Calculated properties

L12 Ni3Al, iron-for-aluminum substitution, 12.5% Fe doping by r2SCAN → density of states N(E) averaged over approximately EF ± 0.4 eV 0.586 states/eV per atom, spin polarization near the Fermi level -52.12 %, cell spin magnetic moment 11.8 Bohr magnetons, maximum spin magnetic moment on a single atom 3.212 Bohr magnetons
Au4Ag7Sb in C2/m, neutral N interstitial, 36-atom cell by MGGAC → density of states N(E) averaged over approximately EF ± 0.4 eV 0.250 states/eV per atom